[RPBE on r2SCAN+rVV10 geometries] MFM capacitor at V = 0 (film: Pca21 Hf0.5Zr0.5O2 (001), both electrodes: W (110)), 8 cation planes thick, ordered alloy, bcc W strained to fit the film, abrupt single-domain model, polarization counted from cubic fluorite, with 1/2 O removed and 1/2 N added for each outermost cation at its top interface, polarized toward the top interface (remark: the same calculation in HSE06 missed its lab check): electron barrier (interface that the polarization points away from) = 1.34 eV, electron barrier (interface that the polarization points toward) = 1.07 eV, hole barrier (interface that the polarization points away from) = 2.83 eV, hole barrier (interface that the polarization points toward) = 3.09 eV
[PBEsol on r2SCAN+rVV10 geometries] a shorted capacitor of polar (Pca21) Hf0.5Zr0.5O2 (001) between Ru(0001) electrodes, 8 cation planes thick, ordered alloy, hcp Ru strained to fit the film, abrupt single-domain model, polarization counted from cubic fluorite (remark: the same calculation in HSE06 missed its lab check; the electrode is strained by up to 5.9%): electron barrier (interface that the polarization points away from) = 1.86 eV, electron barrier (interface that the polarization points toward) = 2.04 eV, hole barrier (interface that the polarization points away from) = 2.19 eV, hole barrier (interface that the polarization points toward) = 2.01 eV
[HSE06 band edges on the r2SCAN+rVV10 line-up] shorted metal-ferroelectric-metal structure of Pca2_1 Hf0.5Zr0.5O2(001) with Ti-terminated TiN(111) as top and bottom electrodes, cation-ordered alloy, 8 cation planes thick, rocksalt TiN coherently strained to the film, sharp interfaces, no domain walls, P with respect to cubic fluorite, oxygen excess of 1/2 per outermost cation at the upper interface, P away from that interface (remark: this method missed its lab check; the film became distorted at an interface): electron barrier (interface that the polarization points away from) = 1.09 eV, electron barrier (interface that the polarization points toward) = 0.95 eV, hole barrier (interface that the polarization points away from) = 4.66 eV, hole barrier (interface that the polarization points toward) = 4.80 eV
[RPBE on r2SCAN+rVV10 geometries] a shorted capacitor of polar (Pca21) Hf0.5Zr0.5O2 (001) between Mo(110) electrodes, 8 cation planes thick, ordered alloy, bcc Mo strained to fit the film, abrupt single-domain model, polarization counted from cubic fluorite, with 1/2 F added for each outermost cation at its top interface, polarized away from the top interface (remark: the same calculation in HSE06 missed its lab check): electron barrier (interface that the polarization points away from) = 1.23 eV, electron barrier (interface that the polarization points toward) = 1.34 eV, hole barrier (interface that the polarization points away from) = 2.92 eV, hole barrier (interface that the polarization points toward) = 2.80 eV
[r2SCAN+rVV10] wurtzite Al0.67Sc0.33N(0001) capacitor with short-circuited Al(111) electrodes, 8 cation planes thick, ordered alloy with zigzag chains of the rarer cation, fcc Al strained to fit the film, abrupt single-domain model, with 1/3 H added for each outermost cation at its top interface, polarized toward the top interface (remark: the same calculation in HSE06 missed its lab check; an electrode reconstructed): electron barrier (interface that the polarization points away from) = 0.84 eV, electron barrier (interface that the polarization points toward) = 0.91 eV, hole barrier (interface that the polarization points away from) = 2.44 eV, hole barrier (interface that the polarization points toward) = 2.37 eV